First-principles data

Q: What does PBEsol give for trigonal HfW$_2$SiC$_4$ (P3m1, No. 156)?
A: The elastic constant C$_{33}$ is 266.6 GPa, the elastic constant C$_{44}$ is 44.22 GPa, the Poisson's ratio from the Hill-averaged bulk and shear moduli is 0.395, the aggregate compressional wave velocity V$_P$ is 5.276 km s⁻¹, the isotropic aggregate V$_S$ is 2.199 km s⁻¹ and the Θ$_D$ (elastic) is 316.1 K.

Q: What does PBEsol give for tetragonal Mo$_2$Co (I4/mcm, No. 140)?
A: The elastic constant C$_{33}$ is 472.2 GPa, the elastic constant C$_{44}$ is 135.6 GPa, the Poisson's ratio from the Hill-averaged bulk and shear moduli is 0.315, the aggregate compressional wave velocity V$_P$ is 6.609 km s⁻¹, the isotropic aggregate V$_S$ is 3.432 km s⁻¹ and the Θ$_D$ (elastic) is 478.9 K.

Q: What does HSE06 give for rhombohedral Ca$_2$Rh$_3$Ni (R$\bar{3}$m, No. 166)?
A: The elastic constant C$_{33}$ is 200.9 GPa, the elastic constant C$_{44}$ is 49.68 GPa, the Poisson's ratio from the Hill-averaged bulk and shear moduli is 0.308, the aggregate compressional wave velocity V$_P$ is 5.208 km s⁻¹, the isotropic aggregate V$_S$ is 2.741 km s⁻¹ and the Θ$_D$ (elastic) is 355.6 K.

Q: What does PBEsol give for tetragonal TiRu$_4$Al$_3$ (I4/mmm, No. 139)?
A: The elastic constant C$_{33}$ is 362.9 GPa, the elastic constant C$_{44}$ is 113.6 GPa, the Poisson's ratio from the Hill-averaged bulk and shear moduli is 0.289, the aggregate compressional wave velocity V$_P$ is 6.705 km s⁻¹, the isotropic aggregate V$_S$ is 3.652 km s⁻¹ and the Θ$_D$ (elastic) is 510.3 K.

Q: What does PBEsol0 give for rhombohedral CaZrO$_3$ (R3c, No. 161)?
A: The elastic constant C$_{33}$ is 215.9 GPa, the elastic constant C$_{44}$ is 85.03 GPa, the Poisson's ratio from the Hill-averaged bulk and shear moduli is 0.284, the aggregate compressional wave velocity V$_P$ is 7.751 km s⁻¹, the isotropic aggregate V$_S$ is 4.257 km s⁻¹ and the Θ$_D$ (elastic) is 602.6 K.

Q: What does PBEsol give for tetragonal Zr$_6$CO$_5$ (P4/mmm, No. 123)?
A: The elastic constant C$_{33}$ is 260.2 GPa, the elastic constant C$_{44}$ is 76.96 GPa, the Poisson's ratio from the Hill-averaged bulk and shear moduli is 0.264, the aggregate compressional wave velocity V$_P$ is 6.856 km s⁻¹, the isotropic aggregate V$_S$ is 3.881 km s⁻¹ and the Θ$_D$ (elastic) is 552.0 K.

Q: What does PBEsol give for hexagonal YZrSnC (P$\bar{6}$m2, No. 187)?
A: The elastic constant C$_{33}$ is 206.2 GPa, the elastic constant C$_{44}$ is 67.16 GPa, the Poisson's ratio from the Hill-averaged bulk and shear moduli is 0.236, the aggregate compressional wave velocity V$_P$ is 5.543 km s⁻¹, the isotropic aggregate V$_S$ is 3.259 km s⁻¹ and the Θ$_D$ (elastic) is 400.4 K.

Q: What does PBEsol give for YAu5As (P4/mmm)?
A: The elastic constant C$_{33}$ is 130.7 GPa, the elastic constant C$_{44}$ is 20.04 GPa, the Poisson's ratio from the Hill-averaged bulk and shear moduli is 0.441, the aggregate compressional wave velocity V$_P$ is 3.095 km s⁻¹, the isotropic aggregate V$_S$ is 1.002 km s⁻¹ and the Θ$_D$ (elastic) is 126.0 K.